Simulation summary

| Crystal | Case | Theory | Remark | Change in transition-state energy from the clean surface, with both energies relative to the gas [eV] |
|---|---|---|---|---|
| reaction Ru(CH2CHCHCH2)(PhEt)* → Ru(CH2CHCCH2)(PhEt)* + H* on Ru(10-15) precovered with 5.9 O per nm² | 1.69 nm² cell, PhEt: ethylbenzene | optB88-vdW//rev-vdW-DF2 | the same calculation in rev-vdW-DF2 missed its lab check on clean surfaces' barriers; the layer rearranges into a higher form than its reference, and a lower one may exist; the search may have missed a lower arrangement of the layer; it binds differently on the clean surface | 1.59 |
| the reaction Si3H8* → SiH3SiHSiH3* + H* on Si-terminated NiSi2(111) precovered with 15.6 Si per nm² | 1.15 nm² cell | RPBE//rev-vdW-DF2 | it binds differently on the clean surface | 0.17 |